First-principles data

Q: What does r2SCAN give for CoRuRh<sub>2</sub> (P4/mmm)?
A: The ρλ along the worst axis is 7.92 ×10⁻¹⁶ Ω m² and the degree of transport spin polarisation is -6 %.